amorphous 2:1:1 indium-gallium-zinc oxide, In atom (with a share of the trapped electrons; neighbours O at 2.11, 2.13 and 2.31 Å; nearest metal In at 2.95 Å; 3.27 Å from the defect) at interstitial H (charge -1; as a hydroxyl; nearest metals In at 2.4 Å, In at 2.6 Å, Zn at 2.6 Å, In at 2.6 Å and In at 3.3 Å) by r2SCAN ΔSCF (remark: not checked against measurements; a learned potential made the glass; it may ionize in a larger cell; metals trap two of the electrons, and in HSE06 such forms are almost never as stable as charge +1; without the cell's charged background, about 0.2 eV higher per unit of positive charge) => In 3d XPS binding energy shift vs. the mean over In atoms in the defect-free film -0.35 eV
amorphous Si$_{3}$N$_{4}$ with surface densities of 4.3 NH$_{2}$ and 4.3 NH per nm², reaction C4H7O2* + H* → C3H8 + CO2* at a full inhibitor layer of butanoic acid (bound by nPrCOOH + NH2* → C4H7O2* + NH3; 4.3 per nm²), 1.16 nm² periodic slab model by transition-state theory on optB88-vdW//r2SCAN+rVV10 (remark: r2SCAN+rVV10 missed its lab check on layers' densities and losses; its edge-sharing tetrahedra may be unusually reactive; one patch of a glass that a learned potential made; the slab has a lower form) => Arrhenius activation energy of the forward reaction at 250 °C 3.39 eV, log10 of the forward rate constant in s⁻¹ at 250 °C -19.3, log10 of the rate constant of the reverse reaction in s⁻¹ at 250 °C -19.2, log10[k$_{des}$(product) (s⁻¹)] at 250 °C 12.1
Ge(111), with one F on each top Ge atom, etch step (*Ge)2GeF2 + HF(g) → (*Ge)GeF3 + *GeH (HF breaking the Ge-Ge back bond; once the site has reacted with 1 F2), 1.25 nm² cell by r2SCAN+rVV10 (remark: this method missed its lab check on barriers; an adsorbed atom starts beneath the surface; other bonds change too) => E(TS) − E(adsorbed reactants) 1.35 eV, relative TS energy (separated reactants = 0) 0.95 eV, backward activation energy E$_{a}$,b 0.92 eV, overall energy barrier (largest rise from any state to a later one) 1.35 eV
H/Si(111) (H-capped everywhere but the reacting site), band of the umbrella of SiH3 bonded to Si (one mode per cell) at the reacting site after the step SiH4(g) → SiH3* + H* (at two neighbouring top atoms (bare Si and bare Si)), slab model with a cell area of 1.2 nm² by GGA-PBEsol (remark: not checked against measurements; the product may have lower forms) => out-of-plane IR intensity per cell 91 km/mol
Mn + OAc⁻ dissociation channel of gaseous Mn(OAc)⁻ by ωB97M-V//ωB97X-D3(BJ) (remark: not checked against measurements) => fragmentation energy at 0 K 1.24 eV
CH$_{3}$CH$_{2}$CH$_{3}$* dissociation to CH$_{3}$CHCH$_{3}$* + H* on the CoSi(100) surface exposing both Co and Si by harmonic transition-state theory on RPBE//rev-vdW-DF2 (remark: the reactant is unbound in this method, so this means little) => log10 k$_{fwd}$ (s⁻¹) at 200 °C 3.0, log10 k$_{fwd}$ (s⁻¹) at 300 °C 4.5, log10 k$_{fwd}$ (s⁻¹) at 400 °C 5.6
amorphous 1:1:4 indium-gallium-zinc oxide, O atom (bonded to 1 Ga and 3 Zn; 3.87 Å from the defect) at interstitial H (charge -1; as H on metal; nearest metals Zn at 1.6 Å, Zn at 1.7 Å, Zn at 2.9 Å, Ga at 3.2 Å and In at 3.5 Å) by r²SCAN (remark: not checked against measurements; a learned potential made the glass; usually not the lowest form at this charge; includes a lasting rearrangement of the glass; without the cell's charged background, about 0.2 eV higher per unit of positive charge; with the core hole its sign may differ) => O 1s binding energy shift in the initial-state approximation, relative to the O mean in the pristine film 0.24 eV, defect-induced initial-state shift in the O 1s binding energy of the same atom -0.02 eV
Si–O bond cleavage by HCl in the low-k organosilicate cluster model Si(CH$_{3}$)(OH)$_{2}$-OSiH$_{3}$ in aqueous solution, microsolvated by 3 additional H2O, c(preassociated etchant) = 1 mol/L, associative path by DLPNO-CCSD(T)/CBS//B3LYP-D4 plus ωB97M-V/SMD solvation (remark: this method missed its lab check) => ΔG‡ at 25 °C (maximum rise in G from the reactants or any prior minimum) 87.2 kJ/mol, log10 of the per-bond transition state theory rate in s⁻¹ at 25 °C with 1 M preformed etchant complex -2.5